- wurtzite-stannite Cu2CdGeS4 (Pmn21): r²SCAN, averaged at 300 K, over all directions average effective mass of holes 1.03 m₀
- layered alpha-AlLiO₂: r²SCAN+rVV10, averaged at 300 K average effective mass of holes 1.87 m₀